When a C atom (bonded to 3 H and C) of intact adsorbed EtOH on bare Si0.5Ge0.5(100), with buckled dimers (p(2×2)) (coverage 0.82 per nm²) is calculated with r2SCAN on r2SCAN+rVV10 geometries (remark: one random arrangement of the alloy), the Bader charge on C in the ground state is -0.01 e, the Bader charge on C in the core-hole state, including the charge of the hole is -1.13 e and the Bader electrons gained by the adsorbate upon core-hole creation (overestimates the charge transfer) is 0.16.
We ran r2SCAN on r2SCAN+rVV10 geometries on a C atom (bonded to H and 2 C, and to Rh of the surface; one of 4 alike) of intact adsorbed CpH on bare Rh(111) slab (coverage 1.01 × 10¹⁴ cm⁻²) and found that its Bader charge on C in the ground state is -0.10 e, its Bader charge on C in the core-hole state, including the charge of the hole is -1.12 e, its Bader electrons gained by the adsorbate upon core-hole creation (overestimates the charge transfer) is 0.87 and its range of initial-state C 1s core-level shifts among like atoms (max − min) is 0.60 eV.
We ran r2SCAN on r2SCAN+rVV10 geometries on a C atom (bonded to H and 2 C; one of 5 alike) of intact adsorbed aniline on clean anatase-TiO2(101) slab (coverage 0.86 × 10¹⁴ cm⁻²) and found that its Bader charge on C in the ground state is 0.00 e, its Bader charge on C in the core-hole state, including the charge of the hole is -1.25 e, its Bader electrons gained by the adsorbate upon core-hole creation (overestimates the charge transfer) is 0.11 and its range of initial-state C 1s core-level shifts among like atoms (max − min) is 0.19 eV.
When a C atom (bonded to 2 H, N and C; C-N 1.47 Å, C-C 1.52 Å; one of 2 alike) of intact adsorbed SiH2(NEt2)2 on clean NiSi(010) surface (indexed in Pnma with b as the shortest axis) (coverage 0.44 × 10¹⁴ cm⁻²) is calculated with r2SCAN on r2SCAN+rVV10 geometries (remark: the thin slab distorts; the surface is metastable, as it has a lower form), the Bader charge on C in the ground state is 0.40 e.